Simulation summary

tetragonal Al5Ga2Sb7 (space group I-4m2), neutral Sb vacancy (V_Sb) (site 4 of 4), 28 atoms per supercell / DFT-HSE06 / calculated electronic gap between occupied and empty levels 0.000 eV
monoclinic Al6As4PSb (space group Pm), neutral Al vacancy (V_Al) (next to 3 As and 1 Sb), 24 atoms per supercell / HSE12 / calculated electronic gap between occupied and empty levels 0.000 eV
triclinic F2MgMnO8P2V (space group P-1), neutral O vacancy (Vac_O) (site 3 of 4), 30 atoms per supercell / r²SCAN+rVV10 / calculated electronic gap between occupied and empty levels 0.000 eV
trigonal BGa4InP6 (space group P3m1), Ge incorporated on the P sublattice (Ge_P) (site 5 of 6), sublattice concentration 1/24 / DFT-PBEsol / calculated electronic gap between occupied and empty levels 0.000 eV
monoclinic CdPb2SnTe4 (space group P2/m), As incorporated on the Te sublattice (As_Te) (next to 1 Cd, 3 Pb and 2 Sn), doped with 12.5% arsenic / DFT-r2SCAN / calculated electronic gap between occupied and empty levels 0.000 eV
rhombohedral Hg2S6TeZn5 (space group R3m) / GAM / calculated electronic gap between occupied and empty levels 0.000 eV
Cs2SnHgBr6 (space group Fm-3m) / BLYP / calculated electronic gap between occupied and empty levels 0.088 eV
tetragonal Al2Fe2IrRhTi2 (space group P-4m2), neutral Ir vacancy (V_Ir), 32 atoms per supercell / TPSS / calculated electronic gap between occupied and empty levels 0.000 eV
tetragonal Al2Ru (space group I4/mmm), Ge incorporated on the Al sublattice (Ge_Al), sublattice concentration 1/32 / SCAN / calculated electronic gap between occupied and empty levels 0.000 eV
gray As (space group R-3m), Si substituting for As, 1 in 54 / PBEsol+D3 / calculated electronic gap between occupied and empty levels 0.000 eV
trigonal MoTe4V (space group P-3m1), Al incorporated on the vanadium sublattice (Al_V), sublattice concentration 1/6 / rVV10 (remark: doubtful: the moment doesn't fit the electron count, so bands are partly filled on this k-mesh) / calculated electronic gap between occupied and empty levels 0.000 eV
orthorhombic Al5As7Ga2 (space group Imm2), neutral Al self-interstitial (Al_i), 28 atoms per supercell / AK13 / calculated electronic gap between occupied and empty levels 0.000 eV
monoclinic ordered Cd0.375Hg0.625Se (space group Pm), Zn incorporated on the Cd sublattice (Zn_Cd) (site 1 of 3), sublattice concentration 1/6 / DFT (LDA) / calculated electronic gap between occupied and empty levels 0.000 eV
tetragonal As4CdMgSn2 (space group I-4), Au incorporated on the Cd sublattice (Au_Cd), sublattice concentration 1/8 / DFT-PBEsol / calculated electronic gap between occupied and empty levels 0.000 eV
Ge2S3Se (space group Cm), P substituting for S (site 2 of 3), 16.7% P / DFT (LDA) / calculated electronic gap between occupied and empty levels 0.224 eV
trigonal O6Ru2Sr (space group P-31m) / M08-HX / calculated electronic gap between occupied and empty levels 2.477 eV